DFT results

r2SCAN+rVV10 run on hydroxylated (101) surface of α-cristobalite SiO₂, 4.9 OH nm⁻², all single silanols, reaction O-H* + SiMe3(OMe) + MeNH2 → O-SiMe3* + MeOH + MeNH2 (first ligand exchange), 1.63 nm² slab cell finished: formed Si-O bond length in the final state (FS) = 1.66 angstrom